DFT results

DFT-r2SCAN gives NiRh5Ga6 (space group C2/m) a mean interband ε2 from 800 to 2500 nm of 28.
DFT-r2SCAN predicts that La3YRh8 (space group R3m) has a mean Bader basin volume (La) of 19.5 Å³, a mean Bader basin volume (Y) of 14.7 Å³ and a mean Bader basin volume (Rh) of 18.5 Å³.
r²SCAN+rVV10 gives InH4F (space group C2/c) a formation energy of -0.56 eV/atom.
DFT-r2SCAN predicts that VCrMnGa (space group F-43m) has a states at the Fermi level of 0.15 per eV per atom.
r²SCAN+rVV10 gives Li2Cu2UTe4 (space group C2/m) a volume of 25.3 Å³/atom.
r²SCAN+rVV10 predicts that C24H24N4O4Si (space group P-1) has an elastic constant (C24) of 1.6 GPa, an elastic constant (C25) of 2.1 GPa, an elastic constant (C26) of 0.2 GPa, an elastic constant (C34) of -4.4 GPa, an elastic constant (C35) of -2.3 GPa and an elastic constant (C36) of -2.5 GPa.
r²SCAN+rVV10 predicts that Y8Te3Se3S (space group R-3m) has a permittivity at 633 nm (ε1) of -3.3 and a permittivity at 633 nm (ε2) of 12.
DFT-r2SCAN gives Na3Sc3IrO8 (space group R-3m) a site moments (Ir) of 0.49 μB.
DFT-r2SCAN predicts that Rb2U3TcO12 (space group R-3m) has a site moments (U) of 0.10 μB and a site moments (Tc) of 1.58 μB.
DFT-r2SCAN predicts that HfInH (space group P-6m2) has a quadrupole coupling size (In) of 432 MHz, a highest NQR line (In) of 72.0 MHz, a field gradient Vzz (H) of -1.03 ×10²¹ V/m², a field gradient's asymmetry (H) of 0.00, a quadrupole coupling size (H) of 0.071 MHz and a highest NQR line (H) of 0.054 MHz.
DFT-r2SCAN predicts that TbOsB4 (space group Pbam) has a colour CIELAB (L*) of 69, a colour CIELAB (a*) of 0.00, a colour CIELAB (b*) of -2 and a colour CIELAB (C*) of 2.
r²SCAN+U+rVV10 predicts that FeIBr (space group P-1) has an electrons per atom (filled shells, Fe 3d) of 6.3, a band centre from the valence band top (filled shells, Fe 3d) of -4.17 eV, an electrons per atom (filled shells, I 5p) of 5.5, a band centre from the valence band top (filled shells, I 5p) of -1.81 eV, an electrons per atom (filled shells, Br 4p) of 5.6 and a band centre from the valence band top (filled shells, Br 4p) of -2.74 eV.